First-principles data

1. amorphous SiO2 with 4.1 OH per nm², reaction O-[C3H9Si]* + Si(NCO)4 → O-Si(NCO)3* + [C3H9Si]NCO at a full inhibitor layer of (dimethylamino)trimethylsilane (bound by SiMe3(NMe2) + H* → SiC3H9* + C2H7N; 2.8 per nm²), 1.45 nm² cell: HSE06-D3(BJ)//r2SCAN+rVV10 (remark: not checked against measurements; one patch of a glass that a learned potential made; the slab has a lower form) adsorbed-product state energy with respect to the isolated reactants -0.64 eV
2. Si0.5Ge0.5(100), with OH on each dimer's Si and H on its Ge, on alternate sides of the row, reaction Ge-H* + MoO2Cl2 → Ge-MoO2Cl* + HCl, 1.22 nm² cell: r2SCAN+rVV10 (remark: not checked against measurements; one random arrangement of the alloy) energy of the separated products relative to the separated reactants, with surface annealing 0.02 eV
3. bare Mo(110) slab, reaction [C6H5N]H* + Mo(MeCp)(CO)2(NO) → [C6H5N]Mo(CO)2(NO)* + MeCpH (Mo(MeCp)(CO)2(NO) = dicarbonyl(methylcyclopentadienyl)(nitrosyl)molybdenum) at a full inhibitor layer of aniline (bound by aniline → C6H6N* + ½ H2; 2.6 per nm²), 1.54 nm² periodic slab, gas held at 10 Pa: transition-state theory on r2SCAN+rVV10 (remark: not checked against measurements; an upper limit; from a constrained structure, not a true saddle; the final products' energy is unknown; the true top may be higher; with estimated vibrations) log10(r$_{net}$ / s⁻¹) per site at 150 °C, competing reactions neglected -29.1, log10(r$_{net}$ / s⁻¹) per site at 250 °C, competing reactions neglected -24.4, log10(r$_{net}$ / s⁻¹) per site at 350 °C, competing reactions neglected -21.2
4. bare W(110) slab, reaction [C6H5N]H* + MoOCl4 → [C6H5N]MoCl4(OH)* at a full inhibitor layer of aniline (bound by aniline → C6H6N* + ½ H2; 2.7 per nm²), 1.48 nm² periodic slab, gas held at 10 Pa: transition-state theory on optB88-vdW//r2SCAN+rVV10 (remark: not checked against measurements; with estimated vibrations) Arrhenius activation energy of the reaction from the adsorbed state at 400 °C 1.02 eV, log10 of the rate constant from the adsorbed state in s⁻¹ at 400 °C 5.6, decadic logarithm of the reverse reaction rate constant, k in s⁻¹, at 400 °C 10.7, log10 of the one-way (forward) rate per site in s⁻¹ at 400 °C, with no reverse reaction 4.1
5. bare Co(0001), reaction CoCp(CO)2 → Co(C5H5)(CO)* + CO* (CoCp(CO)2 = dicarbonyl(cyclopentadienyl)cobalt) at a full inhibitor layer of acetylacetone (enol) (bound by Hacac → C5H7O2* + ½ H2; 2.7 per nm²), less one molecule per cell,, 1.47 nm² cell: optB88-vdW//r2SCAN+rVV10 (remark: not checked against measurements; a structure isn't fully relaxed) adsorbed-product state energy with respect to the isolated reactants -1.80 eV
6. Cl-terminated monoclinic HfO$_2$(-111) (2.3 terminal and 6.9 bridging Cl nm⁻²), tetrakis(tert-butoxo)hafnium adsorbed, 1.31 nm² periodic slab, gas held at 10 Pa: transition-state theory on r2SCAN+rVV10 (remark: not checked against measurements; includes the strain of a crowded layer) log10 θ$_{eq}$ of the intact molecule at 250 °C, neglecting reactions -6.8
7. AlN(0001), with NH2 on three in four of the top Al atoms and NH3 on the rest, carrying the product of N-H* + MoO2(acac)2 → N-MoO(OH)(acac)2*, reaction MoO(OH)(acac)2* + H2 → MoHO(OH)(acac)* + Hacac, 1.00 nm² periodic slab model: ωB97M-V//r2SCAN+rVV10 (remark: not checked against measurements; an unconfirmed saddle; the polar slab has an unscreened field; the precursor's own reaction is doubtful; the saddle covers only part of the step) transition-state energy relative to the separated reactants 0.84 eV
8. clean c-TaN(100), distorted, reaction Ru(dmbd)(CO)3 → RuC9H10O3* (in which its C bonds to the surface's N; Ru(dmbd)(CO)3 = tricarbonyl(2,3-dimethylbutadiene)ruthenium), 1.54 nm² periodic slab model: rev-vdW-DF2//r2SCAN+rVV10 (remark: r2SCAN+rVV10 missed its lab check on barriers; a structure isn't fully relaxed; includes a rearrangement of the surface; its electronic state is in doubt; the adsorbed molecule has a nearly broken bond; the ideal slab's distortion is peculiar to this cell) activation barrier from the adsorbed state 1.22 eV